Computed values

Task: estimate the r2SCAN+rVV10 result for monoclinic Rb3AmP2S8 in P21.
Answer: Am-projected spin moment magnitude from a calculation with spin-orbit coupling 5.68 μ_B and total spin magnetization with SOC 5.83 μB per formula unit

Q: What does r²SCAN give for cubic TaVMoFe in F-43m?
A: The Ta-projected spin moment magnitude from a calculation with spin-orbit coupling is 0.28 μ_B, the V-projected spin moment magnitude from a calculation with spin-orbit coupling is 1.10 μ_B, the Mo-projected spin moment magnitude from a calculation with spin-orbit coupling is 0.34 μ_B, the Fe-projected spin moment magnitude from a calculation with spin-orbit coupling is 2.24 μ_B and the total spin magnetization with SOC is 0.73 μB per formula unit.

Task: estimate the r2SCAN+rVV10 result for monoclinic Ba2Cu2PaSe5 in C2/m.
Answer: Pa-projected spin moment magnitude from a calculation with spin-orbit coupling 0.87 μ_B

Q: What does r²SCAN give for orthorhombic SrAl3CmO7 in Cmm2?
A: The abs(m_s) on Cm (SOC) is 6.23 μ_B.